Computed values

## Cu₃Al (Pmmn), unsupported nanowire of diameter 0.94 nm with its axis along [100], made, stoichiometry Al₆Cu₁₈, 24 atoms per cell along the wire, b longer than a
DFT (r2SCAN) results
remark: not checked against measurements
excess energy over the bulk crystal (0 K): 0.555 eV/atom
excess energy per nominal surface area (0 K): 1.73 J/m²

## ZrSi₂ (Cmcm), freestanding 3.96 nm (010) film, 26 atomic layers thick, Si surface and Zr subsurface layers on each side, 2.14 Å apart before relaxation
RPBE on rescaled r2SCAN geometries results
remark: not checked against measurements
excess energy over the bulk crystal (0 K, surplus atoms referred to diamond Si): 0.093 eV/atom
excess energy per nominal surface area (0 K, surplus atoms referred to diamond Si): 1.74 J/m²

## Ta₂N (P3̄m1), unsupported nanowire of diameter 0.58 nm with its axis along [21̄1̄0], made, wire stoichiometry Ta₄N₂, 6 atoms in the 1D unit cell
DFT (r2SCAN) results
remark: not checked against measurements; magnetic here, unlike the bulk, perhaps spuriously
excess energy over the bulk crystal (0 K): 1.726 eV/atom
excess energy per nominal surface area (0 K): 2.98 J/m²

## OsAl (Pm3̄m), freestanding 1.48 nm (110) film, 7-atomic-layer-thick film
RPBE on rescaled r2SCAN geometries results
remark: not checked against measurements
excess energy over the bulk crystal (0 K): 0.261 eV/atom
excess energy per nominal surface area (0 K): 2.25 J/m²

## PtAl₂ (Fm3̄m), unsupported nanowire of diameter 1.46 nm with its axis along [110], made, wire stoichiometry Al₂₇Pt₁₄, 41 atoms in the 1D unit cell
DFT (r2SCAN) results
remark: not checked against measurements
excess energy over the bulk crystal (0 K, surplus atoms referred to Pt metal): 0.420 eV/atom
excess energy per nominal surface area (0 K, surplus atoms referred to Pt metal): 1.44 J/m²

## PdSi (Pnma), freestanding 0.52 nm (010) film, 3-atomic-layer-thick film
DFT (r2SCAN) results
remark: not checked against measurements
excess energy over the bulk crystal (0 K): 0.492 eV/atom
excess energy per nominal surface area (0 K): 1.38 J/m²